| compound | case | theory | remark | site-to-site variation (standard deviation) of ΔH_f for the defect with charge +1 [eV] |
|---|---|---|---|---|
| hydrogen substituting for oxygen (H_O) in a-InGaZnO4 at a low density of 4.75 g/cm³ | Fermi energy set to the CBM, with respect to ½O2 and ½H2 | HSE06 (relaxed in HSE06) | a learned potential made the glass; not checked against measurements | 0.41 |